First-principles data

r2SCAN meta-GGA run on Mg on Ta's site in amorphous TaN, mean over sites (remark: not checked against measurements; a learned potential made the glass; some hops end in hardly any well; sites were chosen for an easy hop of the host's atom) finished: vacancy exchange barrier with a neighboring Ta vacancy = 0.30 eV
r²SCAN+rVV10 run on β-ZrF4(100) with one added ZrF4 unit, reaction Zr* + 4 F* + 3 C2H6(g) → ZrF(C2H5)3(g) + 3 HF(g) at the added Zr atom (originally bonded to 6 F), 1.54 nm² cell (remark: this method missed its lab check on which materials etch) finished: energy change of the overall reaction per etched atom = 9.63 eV
B2GP-PLYP-D3(BJ)//ωB97X-D3(BJ) run on gas-phase dissociative electron attachment e⁻ + CH2NMe2 → CH3N(CH)CH3 + H⁻, parent molecule: dimethylaminomethyl radical (remark: not checked against measurements) finished: minimum energy thermochemically required for the reaction at 0 K = 2.50 eV
rev-vdW-DF2//r²SCAN+rVV10 run on clean W(110) surface, reaction [C2H3O2]* + Mo(CO)6 → [C2H3O2]Mo(CO)5* + CO at a full inhibitor layer of acetic acid (bound by AcOH → C2H3O2* + ½ H2; 7.4 per nm²), slab cell with a surface area of 1.48 nm² (remark: not checked against measurements) finished: transition-state energy relative to the separated reactants = 1.10 eV, activation barrier from the adsorbed state = 1.41 eV, adsorbed-product state energy with respect to the isolated reactants = 0.33 eV, overall reaction energy, separated reactants to separated products = 0.46 eV
r²SCAN+rVV10//rev-vdW-DF2 run on Co(CO)2 adsorbed on Co/Si-terminated CoSi(100) precovered with 8.5 SiCl per nm², 1.17 nm² cell (remark: the same calculation in rev-vdW-DF2 missed its lab check on clean surfaces; the layer rearranges into a higher form than its reference, and a lower one may exist; the search may have missed a lower arrangement of the layer; the slab's lower magnetic state isn't used) finished: formation energy taking Co(s), CH4(g), H2O(g) and H2(g) as the reference states = 4.14 eV, change in adsorbate binding energy from the clean surface (positive = weakened, negative = strengthened) = 1.19 eV
r²SCAN+rVV10 run on T-phase (P42/nmc) Hf0.5Zr0.5O2 (112) film with 8 layers of metal ions and vacuum on both sides, cations ordered in alternating Hf and Zr planes, 5 H2O added to each face of the 37 Å² surface cell, Miller indices for a 3.6 × 3.6 × 5.2 Å cell (remark: not checked against measurements; the film left that phase as it relaxed, and what it became depends on the search) finished: average cation Bader charge in cation layer 1 from the surface (averaged over both surfaces) = 2.70 e, average cation Bader charge in cation layer 2 from the surface (averaged over both surfaces) = 2.67 e, average cation Bader charge in cation layer 3 from the surface (averaged over both surfaces) = 2.67 e, average cation Bader charge in cation layer 4 from the surface (averaged over both surfaces) = 2.67 e
PBE0-D3(BJ)//ωB97X-D3(BJ) run on gaseous MoO2(NEtMe), name: (ethylmethylamido)dioxomolybdenum (remark: not checked against measurements) finished: vertical ionization energy = 8.27 eV, AIE = 7.90 eV, electron affinity at the fixed neutral geometry = 1.27 eV, adiabatic electron affinity EA_ad = 1.41 eV, negative-ion vertical detachment energy = 1.45 eV
rev-vdW-DF2//r²SCAN+rVV10 run on BCl3 adsorbed on bare wurtzite-phase ZnO(10-10), coverage 0.75 per nm², reacted: split into BCl2 (on O and Zn) and Cl (on Zn), 1 B-Cl bond opened (remark: not checked against measurements; other products may be lower) finished: adsorption energy of the reacted state relative to the gas-phase molecule (negative if exothermic) = -2.65 eV